Calculated properties

DD-PBE0 gives interstitial H in loosely packed, low-density amorphous InGaZnO₄ (5.24 g/cm³) (number of atoms: 168, sample index: 7, Fermi level: CBM, reference: ½H₂) (remark: a learned potential made the glass; not checked against measurements; includes a lasting rearrangement of the glass) an E_form at the most stable site (OH beside 2 trapped e⁻, q = -1) of -1.37 eV.